Computed values

HSE06 + spin-orbit coupling run on CaRu2As2 (space group I4/mmm), electrons finished: Seebeck coefficient at 600 K (doping 1e+18 per cm³) = -2 μV/K, Seebeck coefficient at 600 K (doping 1e+19 per cm³) = -2 μV/K, Seebeck coefficient at 600 K (doping 1e+20 per cm³) = -2 μV/K, Seebeck coefficient at 600 K (doping 1e+21 per cm³) = -1 μV/K
r2SCAN + spin-orbit coupling run on AlGa7O12 (space group P-1), holes in the valence band finished: Seebeck coefficient at 600 K (doping 1e+18 per cm³) = 800 μV/K, Seebeck coefficient at 600 K (doping 1e+19 per cm³) = 602 μV/K, Seebeck coefficient at 600 K (doping 1e+20 per cm³) = 404 μV/K, Seebeck coefficient at 600 K (doping 1e+21 per cm³) = 209 μV/K
r2SCAN + spin-orbit coupling run on BiLa2O5 (space group P2_1/c), holes in the valence band (remark: The undoped crystal's own electrons and holes change the coefficient by 10 μV/K or more up to 10²⁰ per cm³ at 300 K, up to 10²⁰ at 600 K and up to 10²¹ at 900 K, and the second set's often at heavier doping and lower temperature too. Those values, of which some even have their sign reversed, hang on the gap, and on giving electrons and holes the same relaxation time. r2SCAN usually makes a gap too narrow. HSE06 gives these bands a gap of 0.11 eV) finished: Seebeck coefficient at 600 K (doping 1e+18 per cm³) = -4 μV/K, Seebeck coefficient at 600 K (doping 1e+19 per cm³) = 0 μV/K, Seebeck coefficient at 600 K (doping 1e+20 per cm³) = 38 μV/K, Seebeck coefficient at 600 K (doping 1e+21 per cm³) = 62 μV/K
r2SCAN + spin-orbit coupling run on double perovskite MgLa2GeO6, holes in the valence band finished: Seebeck coefficient at 600 K (doping 1e+18 per cm³) = 830 μV/K, Seebeck coefficient at 600 K (doping 1e+19 per cm³) = 632 μV/K, Seebeck coefficient at 600 K (doping 1e+20 per cm³) = 434 μV/K, Seebeck coefficient at 600 K (doping 1e+21 per cm³) = 235 μV/K
HSE06 + spin-orbit coupling run on lithium ethanethiolate (space group P2_1/c), holes in the valence band finished: Seebeck coefficient at 600 K (doping 1e+18 per cm³) = 782 μV/K, Seebeck coefficient at 600 K (doping 1e+19 per cm³) = 584 μV/K, Seebeck coefficient at 600 K (doping 1e+20 per cm³) = 385 μV/K, Seebeck coefficient at 600 K (doping 1e+21 per cm³) = 182 μV/K
HSE06 + spin-orbit coupling run on MgCa2BaSi2O8 (space group P-3), holes in the valence band (remark: The holes are so heavy that they may hop rather than move in bands, which the calculation assumes) finished: Seebeck coefficient at 600 K (doping 1e+18 per cm³) = 835 μV/K, Seebeck coefficient at 600 K (doping 1e+19 per cm³) = 637 μV/K, Seebeck coefficient at 600 K (doping 1e+20 per cm³) = 439 μV/K, Seebeck coefficient at 600 K (doping 1e+21 per cm³) = 241 μV/K
r2SCAN + spin-orbit coupling run on Si2SeS3 (space group Cm), conduction electrons finished: Seebeck coefficient at 600 K (doping 1e+18 per cm³) = -618 μV/K, Seebeck coefficient at 600 K (doping 1e+19 per cm³) = -420 μV/K, Seebeck coefficient at 600 K (doping 1e+20 per cm³) = -226 μV/K, Seebeck coefficient at 600 K (doping 1e+21 per cm³) = -75 μV/K
r2SCAN + spin-orbit coupling run on Ge2Sb2Se5 (space group P-3m1), holes in the valence band (remark: The undoped crystal's own electrons and holes change the coefficient by 10 μV/K or more up to 10¹⁸ per cm³ at 600 K and up to 10¹⁹ at 900 K, and the second set's often at heavier doping and lower temperature too. Those values hang on the gap, and on giving electrons and holes the same relaxation time. r2SCAN usually makes a gap too narrow. HSE06 gives these bands a gap of 0.38 eV) finished: Seebeck coefficient at 600 K (doping 1e+18 per cm³) = 246 μV/K, Seebeck coefficient at 600 K (doping 1e+19 per cm³) = 334 μV/K, Seebeck coefficient at 600 K (doping 1e+20 per cm³) = 202 μV/K, Seebeck coefficient at 600 K (doping 1e+21 per cm³) = 83 μV/K
r2SCAN + spin-orbit coupling run on Na2S4O6·2H2O (space group C2), conduction electrons finished: Seebeck coefficient at 600 K (doping 1e+18 per cm³) = -719 μV/K, Seebeck coefficient at 600 K (doping 1e+19 per cm³) = -521 μV/K, Seebeck coefficient at 600 K (doping 1e+20 per cm³) = -321 μV/K, Seebeck coefficient at 600 K (doping 1e+21 per cm³) = -109 μV/K
r2SCAN + spin-orbit coupling run on KAs4O6Cl (space group P6/mmm), electrons finished: Seebeck coefficient at 600 K (doping 1e+18 per cm³) = -702 μV/K, Seebeck coefficient at 600 K (doping 1e+19 per cm³) = -504 μV/K, Seebeck coefficient at 600 K (doping 1e+20 per cm³) = -310 μV/K, Seebeck coefficient at 600 K (doping 1e+21 per cm³) = -141 μV/K
HSE06 + spin-orbit coupling run on calcium metatantalate (space group Pm-3), holes in the valence band finished: Seebeck coefficient at 600 K (doping 1e+18 per cm³) = 829 μV/K, Seebeck coefficient at 600 K (doping 1e+19 per cm³) = 630 μV/K, Seebeck coefficient at 600 K (doping 1e+20 per cm³) = 432 μV/K, Seebeck coefficient at 600 K (doping 1e+21 per cm³) = 237 μV/K
HSE06 + spin-orbit coupling run on Ir4Si5 (space group P2_1/m), conduction electrons finished: Seebeck coefficient at 600 K (doping 1e+18 per cm³) = -3 μV/K, Seebeck coefficient at 600 K (doping 1e+19 per cm³) = -3 μV/K, Seebeck coefficient at 600 K (doping 1e+20 per cm³) = -2 μV/K, Seebeck coefficient at 600 K (doping 1e+21 per cm³) = 0 μV/K